Calculated properties

* LaYCo4 [Pmmm], Rh substituting for Co (site 2 of 2), 1 in 16: AM05 density of states within about 0.4 eV of the Fermi level 1.043 states/eV per atom, spin polarisation near the Fermi level -50.23 %, net spin moment of the cell 10.39 μB, largest spin moment on one atom 0.852 μB
* cubic CaLaCo4 [F-43m], Ta at the Ca position, 1 of 4 replaced: HSE06 (remark: doubtful: the cells may be in different spin or electronic states, so their differences needn't come from the stated change) density of states within about 0.4 eV of the Fermi level 0.563 states/eV per atom, spin polarisation near the Fermi level -18.44 %, net spin moment of the cell 27.45 μB, largest spin moment on one atom 2.070 μB
* orthorhombic Y2RhPt5 [Pbam]: N12 density of states within about 0.4 eV of the Fermi level 0.809 states/eV per atom
* tetragonal PtAu2Cu4 [I4/mmm], neutral Cu on the Au site, supercell size: 28 atoms: PBEsol density of states within about 0.4 eV of the Fermi level 0.345 states/eV per atom
* orthorhombic Zr4CO [Pnc2], neutral vacancy on the C sublattice, supercell size: 24 atoms: r2SCAN density of states within about 0.4 eV of the Fermi level 0.663 states/eV per atom
* orthorhombic Pt5Ag3 [Cmmm]: PBEsol density of states within about 0.4 eV of the Fermi level 0.833 states/eV per atom, shear modulus (Hill average) 59.21 GPa, Young's modulus (Hill average) 162.6 GPa, Poisson's ratio (Hill average) 0.373
* triclinic Ti2CrTa3C6 [P-1], N at the C position (next to 2 Cr, 3 Ta and 1 Ti), 1 of 12 replaced: PBEsol density of states within about 0.4 eV of the Fermi level 0.357 states/eV per atom, spin polarisation near the Fermi level 4.44 %, net spin moment of the cell 3.174 μB, largest spin moment on one atom 1.501 μB
* trigonal HfZrSn [P31m], Na at the Hf position, 1 of 9 replaced: r2SCAN density of states within about 0.4 eV of the Fermi level 0.617 states/eV per atom
* monoclinic Au7Ag3 [C2/m]: HSE12s density of states within about 0.4 eV of the Fermi level 0.224 states/eV per atom
* rhombohedral Ti4MoC5 [R-3m], Zr at the Ti position (site 1 of 2), x_Zr = 25%: LDA density of states within about 0.4 eV of the Fermi level 0.294 states/eV per atom
* A15 Ta3Au [Pm-3n]: BEEF-vdW density of states within about 0.4 eV of the Fermi level 1.124 states/eV per atom
* hexagonal ordered Ta0.5Nb0.5Mo2P3 [P-6m2], neutral vacancy on the Mo sublattice (site 1 of 2), supercell size: 48 atoms: r2SCAN density of states within about 0.4 eV of the Fermi level 0.408 states/eV per atom
* rhombohedral HfZr2Ti4N7 [R3m], Pb at the Ti position (site 1 of 4), x_Pb = 8.33%: MGGAC density of states within about 0.4 eV of the Fermi level 0.359 states/eV per atom
* trigonal Zr2TaC2N [P3m1], B at the C position (next to 3 Ta and 3 Zr), 1 of 8 replaced: r2SCAN density of states within about 0.4 eV of the Fermi level 0.247 states/eV per atom
* trigonal Ta2WN3 [P3], neutral vacancy on the N sublattice, supercell size: 36 atoms: HSE03 density of states within about 0.4 eV of the Fermi level 0.281 states/eV per atom
* orthorhombic YB [Cmcm], neutral vacancy on the B sublattice, supercell size: 36 atoms: LDA density of states within about 0.4 eV of the Fermi level 0.686 states/eV per atom
* hexagonal Y2NiGe3 [P6/mmm]: BEEF-vdW density of states within about 0.4 eV of the Fermi level 0.392 states/eV per atom
* Sc3Rh [Pnma]: SG4 density of states within about 0.4 eV of the Fermi level 1.051 states/eV per atom
* tetragonal Ti2WMn3 [P4/mmm], neutral W on the Mn site (8-fold site), supercell size: 24 atoms: PBEsol density of states within about 0.4 eV of the Fermi level 0.692 states/eV per atom, spin polarisation near the Fermi level -4.52 %, net spin moment of the cell 0.857 μB, largest spin moment on one atom 0.268 μB
* monoclinic Co2Ag2Cu3 [Cm]: r2SCAN density of states within about 0.4 eV of the Fermi level 0.520 states/eV per atom, spin polarisation near the Fermi level -50.33 %, largest spin moment on one atom 1.981 μB
* tetragonal LaZnGa3 [I4mm]: r2SCAN+SOC density of states within about 0.4 eV of the Fermi level 0.243 states/eV per atom
* tetragonal LaCo4B4 [P4_2/n], Sr at the La position, 1 of 4 replaced: PBEsol density of states within about 0.4 eV of the Fermi level 0.528 states/eV per atom
* tetragonal RhAu2Zn3 [P4/mmm], neutral Au on the Rh site, supercell size: 24 atoms: PBEsol density of states within about 0.4 eV of the Fermi level 0.291 states/eV per atom
* MgLaSi2 [I41/amd]: r2SCAN density of states within about 0.4 eV of the Fermi level 0.245 states/eV per atom
* tetragonal Ca2Ru3CoGe4 [P-4m2], Fe at the Ru position (site 1 of 3), 1 of 9 replaced: HSE06 density of states within about 0.4 eV of the Fermi level 0.349 states/eV per atom
* orthorhombic Sr2Au3AgGa4 [C222]: r2SCAN density of states within about 0.4 eV of the Fermi level 0.431 states/eV per atom
* orthorhombic SnSb3 [Pmm2], As at the Sb position (next to 2 Sb and 4 Sn), 1 of 24 replaced: r2SCAN (remark: doubtful: the cells may differ in a second way, such as a distortion that only some of them made, so their differences needn't come from the stated change) density of states within about 0.4 eV of the Fermi level 0.430 states/eV per atom
* orthorhombic Ta3Nb3As2P4 [Imm2], neutral Nb on the Ta site (next to 6 P), supercell size: 48 atoms: HSEsol density of states within about 0.4 eV of the Fermi level 0.133 states/eV per atom
* Sn2AsTe [R3m]: r2SCAN density of states within about 0.4 eV of the Fermi level 0.429 states/eV per atom
* cubic Ba2UCoO6 [Fm-3m], Ag at the Co position, 1 of 4 replaced: r2SCAN (remark: doubtful) density of states within about 0.4 eV of the Fermi level 0.291 states/eV per atom, spin polarisation near the Fermi level -57.15 %
* Pt2Sn3 [P63/mmc], W substituting for Sn (10-fold site), 16.7% W: HSE06 density of states within about 0.4 eV of the Fermi level 0.361 states/eV per atom
* AlB2-type ScB2 [P6/mmm]: HSE06 density of states within about 0.4 eV of the Fermi level 0.218 states/eV per atom